Calculated properties

Crystal  Symmetry  Theory  Remark  ΔHf [eV/atom]
SrHfNiAs2  I-4m2  r²SCAN  -  -0.99
rhombohedral LaPdAu2  R3m  r²SCAN+D3(BJ)-ATM  -  -0.71
trigonal HfNb3C2N2  P3m1  HSE  doubtful: it includes the strain energy of another functional's geometry  -0.71
tetragonal HfZrLiZn  P4mm  r²SCAN+SOC  -  0.07
Ni4In7Sn  P-43m  MACE-MPA-0 (machine-learned potential)  -  -0.15
tetragonal Zr4LiZn3  P4/mmm  r²SCAN  -  -0.15
matlockite-type BaFI  P4/nmm  r²SCAN  -  -3.29
triclinic ordered LiIn0.5Al0.5Se0.5S1.5  P1  r²SCAN+D4  doubtful: it includes the strain energy of another functional's geometry  -1.31
cubic CrVCoSi  F-43m  RPA@PBEsol  doubtful: it includes the strain energy of another functional's geometry  -0.31
tetragonal SrS2  I4/mcm  GGA-PBEsol  -  -1.47
monoclinic TaSi4C3Ge2  Cm  LDA  doubtful: it includes the strain energy of another functional's geometry  0.25
orthorhombic Sc4LiCu  Cmmm  SCAN+rVV10  doubtful: it includes the strain energy of another functional's geometry  -0.02
CdSnSTe  Pmm2  r²SCAN  -  -0.42
Sn3SSe2Te3  P3m1  HSE  doubtful: it includes the strain energy of another functional's geometry  -0.10
monoclinic MgAl2SeS3  Cm  r²SCAN  -  -1.33
hexagonal Ti2BP  P63/mmc  HSE  -  -0.96